First-principles data

* amorphous indium-zinc oxide (1:5 In:Zn), O atom (neighbours In at 2.01 Å (which has 4 O), Zn at 2.01 Å (4 O), Zn at 2.12 Å (4 O), Zn at 2.27 Å (4 O); 2.29 Å from the defect) at an O vacancy (charge 0; the missing O was bonded to 1 In and 3 Zn; nearest metals Zn at 1.7 Å, Zn at 1.9 Å, Zn at 2.0 Å, In at 2.6 Å and Zn at 3.1 Å), 1 eV broadening, energy scale calibrated to ZnO's measured peak: r²SCAN with half a core hole (remark: such values missed their lab check; a learned potential made the glass; it may ionize in a larger cell) oxygen K-edge XAS onset (0.25 Mb cross-section threshold) 530.32 eV, O K-edge absorption centroid position in the 528–548 eV window 538.21 eV, photon energy of the 1st of 4 absorption maxima at the oxygen K edge 531.5 eV, photon energy of O K-edge absorption peak 2 of 4 534.2 eV, O K-edge XANES peak position (peak 3 of 4) 536.9 eV, energy position of peak 4 of 4 in the O K-edge X-ray absorption near-edge structure 540.6 eV
* monoclinic ZrO$_{2}$, Rh dopant on a Zr site, charge -2, spin 1/2, about C1 symmetry, nucleus: O with 2 Zr at 1.98 to 2.00 Å and 1 Rh at 2.19 Å, 2.19 Å from the atom with the most spin: PBEsol on HSE06 geometries (remark: this charge is never the stable one) ¹⁷O Fermi contact term -51.6 MHz, anisotropic ¹⁷O hyperfine coupling constant b (A∥ = a + 2b) -15.4 MHz, oxygen-17 quadrupole coupling constant (QCC) -2.23 MHz, N↑ − N↓ in the atom's Voronoi cell 0.099 electrons
* a-In–Ga–Zn–O with cation ratio In:Ga:Zn = 5:1:6, O atom (bonded to 2 In and 2 Zn; 2.91 Å from the defect) at an O vacancy holding one H (charge +1; as H on metal; the missing O was bonded to 4 Zn; nearest metals Zn at 1.9 Å, Zn at 1.9 Å, Zn at 1.9 Å, Zn at 2.2 Å and Ga at 3.4 Å): r²SCAN (remark: not checked against measurements; a learned potential made the glass; without the cell's charged background, about 0.2 eV higher per unit of positive charge; with the core hole its sign may differ) O 1s XPS binding energy shift (initial-state approximation) referenced to the mean of all O sites in the defect-free film 0.06 eV, initial-state O 1s core-level binding energy shift relative to the same atom in the defect-free structure -0.10 eV
* clean rutile TiO$_{2}$ (110) surface, ordered monolayer of the alcohol C12H26O (R-OH → RO* + H*, R = dodecyl, H* on a surface anion), 5.23 molecules per nm², 2 per cell: BEEF-vdW on rev-vdW-DF2 geometries (remark: not checked against measurements; sensitive to the slab's thickness; not every molecule is bonded to the surface; protons moved, so the layer isn't quite the equation's product) monolayer formation energy per molecule from the uncoated substrate and the vapor (negative values favorable) -1.35 eV
* surface reaction CH$_{2}$NH_ads → CH$_{2}$_ads + NH_ads at the Al/Ru-terminated (110) surface of RuAl: rev-vdW-DF2 (remark: this method missed its lab check) barrier height from the adsorbed reactant to the transition state 1.16 eV, saddle-point energy with respect to the gaseous reactant -0.77 eV
* F_N near the Si$_{3}$N$_{4}$/GaN polar-face interfaces, 1.2 Å into the GaN from interface 1, the Ga face, (0001), of GaN against Si3N4: TASK (remark: one site in one model; the same calculation in HSE06 missed its lab check) defect transition level (+2/0) above E$_{V}$ of GaN 2.34 eV
* a shorted capacitor of wurtzite Zn0.67Mg0.33O (0001) between N-ended VN(111) electrodes, 8 cation planes thick, ordered alloy with zigzag chains of the rarer cation, rock-salt VN strained to fit the film, abrupt single-domain model: PBEsol on r²SCAN+rVV10 geometries (remark: the same calculation in HSE06 missed its lab check; an electrode reconstructed; a band edge may be pinned at the Fermi level) n-type Schottky barrier with polarisation pointing away from the interface 0.05 eV, n-type Schottky barrier with polarisation pointing towards the interface 0.45 eV, hole injection barrier at the electrode from which the polarization points away 1.57 eV, p-type Schottky barrier with polarisation pointing towards the interface 1.17 eV
* gas-phase dissociative ionization e⁻ + BMe2(OtBu) → BMe2 + OtBu⁺ (rearranged) + 2 e⁻: CCSD(T)//ωB97X-D3(BJ) (remark: not checked against measurements) 0 K thermochemical limit for the reaction 11.78 eV
* (0001) surface of β-Si$_{3}$N$_{4}$ with NH$_{2}$ and NH coverages of 6.0 and 6.0 nm⁻², C atom (in a molecule with no bond to the surface; bonded to 2 H and 2 C) of intact adsorbed Si(nPr)(OMe)3, coverage 0.67 per nm²: HSE06 ΔSCF on r²SCAN+rVV10 geometries (remark: not checked against measurements) core-level C 1s binding-energy shift (relative to C bonded to 2 H and 2 C in gaseous Si(nPr)(OMe)3) -0.81 eV
* a-In–Ga–Zn–O with cation ratio In:Ga:Zn = 2:3:1, O atom (bonded to 3 Ga; 3.16 Å from the defect) at an O vacancy (charge +2; the missing O was bonded to 1 In and 2 Ga; nearest metals In at 2.0 Å, Ga at 2.3 Å, Ga at 2.5 Å, Ga at 3.5 Å and Ga at 3.7 Å): LAK on r²SCAN geometries (remark: such values missed their lab check; a learned potential made the glass; includes a lasting rearrangement of the glass) NQCC C_Q for ¹⁷O 4.99 MHz
* CH$_{3}$N(CH)NH$_{2}$(a) → CH$_{3}$NCH(a) + NH$_{2}$(a) on the tungsten (110) surface: optB88-vdW//rev-vdW-DF2 (remark: not checked against measurements) reaction energy with each species adsorbed separately -2.44 eV
* amorphous indium-zinc oxide (5:1 In:Zn), O atom (of those within 4 Å) whose 1s level changes most at an O vacancy (charge 0): HSE06 on r²SCAN geometries (remark: such values missed their lab check; a learned potential made the glass; most sites may ionize in a larger cell; some sites aren't minima in HSE06; some sites include a lasting rearrangement of the glass) unsigned ¹⁷O QCC (C_Q), avg. of the 8 O(3 In, 1 Zn) sites 2.56 MHz, ¹⁷O NQCC magnitude abs(C_Q), averaged over the 4 sites where it is bonded to 4 In 2.47 MHz
* gas-phase OA reaction Rh(C$_{2}$H$_{4}$)(acac) + HBr → RhH(C$_{2}$H$_{4}$)(acac)Br, acac: acetylacetonate: collision theory for hard spheres 5 Å across (remark: not checked against measurements; no saddle was found, and the real rate may be far lower; may be far slower at low pressure) log10 k$_{∞}$ at 100 °C (upper limit, k$_{∞}$ in cm³ molecule⁻¹ s⁻¹) -9.5, log10 k$_{∞}$ at 200 °C (upper limit, k$_{∞}$ in cm³ molecule⁻¹ s⁻¹) -9.5, log10 k$_{∞}$ at 300 °C (upper limit, k$_{∞}$ in cm³ molecule⁻¹ s⁻¹) -9.5, log10 k$_{∞}$ at 400 °C (upper limit, k$_{∞}$ in cm³ molecule⁻¹ s⁻¹) -9.4
* amorphous-phase AlOF, ligand transfer F* + In(CH3)3 → CH3* + InF(CH3)2, which hands CH3 to a top Al atom (originally bonded to 4 F and 2 O), 1.39 nm² cell: HSE06-D3(BJ)//r²SCAN+rVV10 (remark: r2SCAN+rVV10 missed its lab check on barriers; a lower path may exist; no saddle was found; one site of one small amorphous model; the barrier may be largely the molecule's release from another site; the starting site has a lower form) barrier height measured from the adsorbed state 2.44 eV
* amorphous Zr2Al2O7, reaction Zr-O + H2 → Zr-H + H-O of one molecule with one Zr-O bond, at one 2.23 Å bond picked for a low transition state, with the attacked Zr bonded to 7 O, and the leaving O to 3 Zr at angles of 87° and 146° to the bond: rev-vdW-DF2 on r²SCAN+rVV10 geometries (remark: not checked against measurements; a learned potential made the glass; other bonds change too; the search is unsure in glasses with a metal) energy of the pre-reaction complex relative to the gas-phase molecule and the bare glass 0.72 eV
* ferroelectric t-BaTiO$_{3}$(001) (P4mm) between (001)-oriented iron plates with no voltage across them, 16 cation planes thick, ending in TiO2 below and BaO above, bcc Fe strained to fit the film, abrupt single-domain model: r²SCAN+rVV10 (remark: not checked against measurements) minimum in-plane principal strain applied to the electrode to match the film (positive for tension) -1.9 %, major principal strain imposed on the electrode to fit the film (positive in tension) -1.9 %
* interstitial O atom in the vicinity of the a-HfO$_{2}$/a-InGaZn$_{4}$O$_{7}$ interface, 1.6 Å into the amorphous HfO2 from interface 2, bonded to 1 O at charge +2, bonded to 1 Hf + 1 In + 2 Zn at charge -2: r²SCAN (remark: one site in one model; shallow levels aren't counted; the defect moves or rebonds away from this site; its depth differs with its charge) stable charge state q at E$_{F}$ = E$_{V}$ (amorphous InGaZn$_{4}$O$_{7}$) 1 e, thermodynamically stable charge state for E$_{F}$ at the a-InGaZn$_{4}$O$_{7}$ CBM -2 e
* surface reaction CH$_{2}$CHC(ads) + O(ads) → CHCHC(ads) + OH(ads) on Pt(111): rev-vdW-DF2 d(C–H) at the transition state for the bond being cleaved 1.32 Å, forming H-O bond distance at the TS 1.28 Å, ν$_{imag}$ of the transition state (magnitude, slab frozen) 1335 cm⁻¹, net charge on the adsorbate at the saddle point (Bader partitioning) -0.72 e, ZPE correction to E$_{a}$,fwd -0.15 eV
* 5 MoOCl$_{4}$ (g) + 13 SiH$_{4}$ (g) → Mo$_{5}$Si$_{3}$ (s) + 5 SiCl$_{4}$ (g) + 5 SiO (g) + 26 H$_{2}$ (g): ωB97M-V with measured sublimation enthalpies and rev-vdW-DF2's formation energy of the solid (remark: this method missed its lab check) Δ$_{r}$H(298 K) -19.57 eV
* product complex of the gas-phase protolysis Rh(CH2CHCHCH2)Cp + CH3SH → Rh(CH2CHCHCH2)(CH3S) + CpH, singlet: ωB97M-V//ωB97X-D3(BJ) (remark: not checked against measurements) enthalpy at 298 K with respect to the infinitely separated reactants 32.8 kJ/mol
* amorphous indium-zinc oxide (2:1 In:Zn), In atom (bonded to 4 O and 1 H; to 6 O without the defect; 1.92 Å from the defect) at interstitial H (charge -1; as H on metal; nearest metals In at 1.9 Å, In at 1.9 Å, In at 2.5 Å, In at 3.1 Å and In at 3.4 Å): HSE06 on r²SCAN geometries (remark: such values missed their lab check, which had only other elements; a learned potential made the glass; the structure isn't a minimum in HSE06; usually not the lowest form at this charge; includes a lasting rearrangement of the glass) C_Q (e²qQ/h) of ¹¹⁵In 228 MHz
* single Ti adatom on a free-standing 2H-MoS$_{2}$ monolayer biaxially strained by −2% (compressive): r²SCAN+rVV10 + spin-orbit coupling (remark: the same atoms are lower as another defect; such values missed their lab check) ε(+1/0) − E$_{v}$ 1.11 eV, E$_{c}$ − ε(+1/0) 0.81 eV, (+1/0) charge transition level relative to the vacuum level -4.92 eV, ε(0/−1) − E$_{v}$ 2.00 eV, E$_{c}$ − ε(0/−1) -0.08 eV, (0/-1) charge transition level relative to the vacuum level -4.03 eV
* one F atom replacing one O atom in amorphous In-Ga oxide (In:Ga atomic ratio 2:1), at an O site originally bonded to Ga at 1.92 Å, Ga at 1.93 Å, In at 2.12 Å, In at 2.17 Å: HSE06 (relaxed in HSE06) (remark: a learned potential made the glass; not checked against measurements; one site in one model) Fermi level, counted upwards from the conduction band minimum, at which the ion takes two electrons and parts into a neutral O vacancy and a distant ion (charge +1) 0.71 eV
* reaction HCOOH* → HCO* + OH* on Rh(111) precovered with 1.9 (MeCp) per nm², 1.57 nm² cell: harmonic transition-state theory on RPBE//rev-vdW-DF2 (remark: any barrier to entering the layer is left out) log10 of the reactive sticking probability at 300 °C, assuming no blocking by the layer -11.0
* an O vacancy with added 2 Cl near the interface of amorphous SiO2 on amorphous InGaZnO4, 1.3 Å into the amorphous InGaZnO4 from interface 1: HISS (remark: one site in one model; a lower structure may be missing; includes a wider rearrangement of the stack; not checked against measurements) ΔE$_{pass}$ relative to Cl$_{2}$ molecules, E$_{F}$ at mid-gap of a-InGaZnO$_{4}$ (negative = exothermic) 0.35 eV, E$_{pass}$ for passivation with 2 HCl molecules and H$_{2}$ evolution, negative if exothermic, E$_{F}$ = midgap of amorphous InGaZnO$_{4}$ 2.39 eV
* amorphous gallium-zinc oxide (5:1 Ga:Zn), O atom (neighbours Ga at 1.83 Å (which has 4 O), Ga at 1.85 Å (4 O), Zn at 2.04 Å (4 O)), defect-free, quenched sample 2, 1 eV broadening, energy scale calibrated to ZnO's measured peak: LAK with a full core hole on r²SCAN geometries (remark: such values missed their lab check; a learned potential made the glass) oxygen K-edge XAS onset (0.25 Mb cross-section threshold) 532.44 eV, O K-edge absorption centroid position in the 528–548 eV window 538.78 eV, photon energy of the 1st of 2 absorption maxima at the oxygen K edge 535.1 eV, photon energy of O K-edge absorption peak 2 of 2 544.6 eV
* amorphous SiO$_{2}$ with a surface OH density of 4.1 nm⁻², band of the antisymmetric C-H stretch of CH2 bonded to C and N (2 modes per cell) at the reacting site after the step O-H* + SiMe3(NEt2) → O-SiMe2(NEt2)* + CH4, 1.5 nm² cell: r²SCAN+rVV10 (remark: not checked against measurements; one small patch, and a learned potential made the glass; the product may have lower forms) integrated IR absorption intensity per cell, polarised along the surface normal 5.0 km/mol
* bimolecular gas-phase abstraction step F + Al(CH$_{3}$)$_{2}$Cl → Al(CH$_{2}$)(CH$_{3}$)Cl + HF: PBE0-D3(BJ)//ωB97X-D3(BJ) (remark: the same calculation in ωB97M-V missed its lab check on activation energies; the saddle lies below the separated products) activation enthalpy at 298 K relative to the separated reactants on the doublet surface -185.7 kJ/mol
* an extra O atom in amorphous Ta50N32O18, mean over cells, most stable site half filled in equilibrium with ideal triplet O2 gas: PBEsol on rescaled r²SCAN geometries (remark: not checked against measurements; the glass itself settled at a site, which makes this unsure; a most stable site has a host atom moved to another place, and a lower one may have been missed; a learned potential made the glass) decimal logarithm of the gas-phase pressure in bar at 25 °C -133.7, decimal logarithm of the gas-phase pressure in bar at 100 °C -104.9, decimal logarithm of the gas-phase pressure in bar at 400 °C -53.9
* amorphous MgAl2O4, one Kr atom, at one cell's bottleneck, in a ring of 4 Al, 1 Mg and 5 O atoms, centred 1.98 Å from the nearest atom of the undisturbed glass, closest contact Kr to O 2.49 Å: rev-vdW-DF2 on r²SCAN+rVV10 geometries (remark: not checked against measurements; a learned potential made the glass; bonds of the glass change; a lower path may be missing) gas permeation barrier, taken as the maximum insertion energy along the easiest path through the glass with respect to the free gas 7.46 eV, E$_{a}$ for diffusion (highest transition state on the easiest route through the glass vs. the most stable site) 4.40 eV
* cubic In$_{2}$O$_{3}$, Zr dopant on an In site neighboring a Mg dopant on an In site, charge 0, on the In site with 6 O at 2.18 Å and the In site with 6 O at 2.13 to 2.23 Å: r²SCAN (remark: such values missed their lab check) initial-state O 1s BE shift vs. pristine bulk (one atom at 1.4 Å from the defect center, lower-valued of 2 distinct environments there) -0.29 eV, initial-state chemical shift of the oxygen 1s binding energy, referenced to the perfect lattice, for the atom with the higher value of 2 distinct kinds lying 1.4 Å from the centre of the defect -0.13 eV, O 1s initial-state CLS (binding-energy scale, perfect-crystal reference) of one atom at a distance of 2.5 Å from the defect centre -0.41 eV, initial-state O 1s BE shift vs. pristine bulk (one atom at 2.8 Å from the defect center, lower-valued of 2 distinct environments there) -0.43 eV, initial-state chemical shift of the oxygen 1s binding energy, referenced to the perfect lattice, for the atom with the higher value of 2 distinct kinds lying 2.8 Å from the centre of the defect 0.11 eV, O 1s initial-state CLS (binding-energy scale, perfect-crystal reference) of one atom at a distance of 2.9 Å from the defect centre 0.05 eV
* rutile SnO$_{2}$, Nb dopant on a Sn site neighboring an Al dopant on a Sn site, in its lowest form at each charge: HSEsol (remark: the supercell may bias an open shell's anisotropy; not checked against measurements) lowest of the three principal elastic dipole components, charge +1, Fermi level pinned to the VBM (positive = lattice dilation) -17.3 eV, middle principal elastic dipole moment at charge +1, Fermi level at VBM (sign convention: positive expands the crystal) -17.0 eV, largest eigenvalue of the defect force-dipole tensor at charge +1, with the Fermi level at the valence band edge (positive when the defect expands the lattice) -4.5 eV